First-principles data

| Compound | Symmetry | Functional | 450 nm reflectance [%] | 550 nm reflectance [%] | 633 nm reflectance [%] | 650 nm reflectance [%] |
|---|---|---|---|---|---|---|
| Sr2CaPd3As4 | P-4m2 | r2SCAN | 28 | 30 | 39 | 40 |
| Mo3V4W4 | I4/mmm, #139 | r2SCAN | 56 | 56 | 59 | 60 |
| Hf2MgNb | P4/mmm, #123 | r2SCAN | 47 | 50 | 50 | 50 |
| CoMn2Ru | P4/mmm, #123 | r2SCAN | 56 | 55 | 54 | 54 |
| MgZrP | P4/nmm | r2SCAN | 44 | 39 | 37 | 36 |
| Sr2Mg4Ag3Zn | P-4m2 | r2SCAN | 79 | 83 | 84 | 84 |
| Ag2Ba2Pt | C2/m, #12 | r2SCAN | 39 | 42 | 44 | 43 |
| Ca4Ga3 | R-3m, #166 | r2SCAN | 61 | 61 | 62 | 62 |
| Al16Ir7Nb6 | Fm-3m, #225 | r2SCAN | 51 | 56 | 52 | 52 |
| LaAu9Sn2 | R-3m | r2SCAN | 55 | 58 | 58 | 59 |
| FeMnSi4 | P4/mmm, #123 | r2SCAN | 43 | 44 | 43 | 42 |
| LaPPd5 | P4/mmm, #123 | r2SCAN | 46 | 53 | 50 | 50 |